Simulation summary

Within r2SCAN+rVV10, K2Cr2UTe6 in C2/m is found to have an electron density-of-states effective mass of 1.5 mₑ, an effective DOS Nc (T = 300 K) of 4.8e+19 cm⁻³, an energy difference from the first conduction band to the next with the same spin of 0.47 eV, a separation between the spin-up and spin-down conduction band minima of 1.20 eV, a hole effective mass mh* of 1.3 mₑ and a valence-band density-of-states effective mass of 2.1 mₑ. La4CTe in C2/c was studied in DFT (r2SCAN), where its La 5d contribution to N(EF) in states per eV per La atom equals 0.80, its La 4f contribution to N(EF) in states per eV per La atom equals 0.073, its C 2p contribution to N(EF) in states per eV per C atom equals 0.13, its Te 5s contribution to N(EF) in states per eV per Te atom equals 0.016 and its Te 5p contribution to N(EF) in states per eV per Te atom equals 0.064. Y7O6F9 in C2 was studied in DFT (r2SCAN), where its shortest Y–O bond length equals 2.15 Å and its shortest Y–F bond length equals 2.23 Å. Cs2CuBr3 in C2/c was studied in r2SCAN+rVV10, where its electron band mass equals 0.37 mₑ.